We ran r2SCAN+rVV10 on the W_Hf defect near the amorphous HfO$_{2}$/1L WS$_{2}$ interface (6-coordinated site (all O) in amorphous HfO$_{2}$, 2.8 Å away from interface 1) (remark: one site in one model; shallow levels aren't counted) and found that its stable charge across the gap of monolayer WS2 is 2 e.